DFT results

crystal  method  energy relative to the starting structure [eV]
Si: silicon with 2 Sn added and 3 Si removed, structure df6f35  r²SCAN  -0.53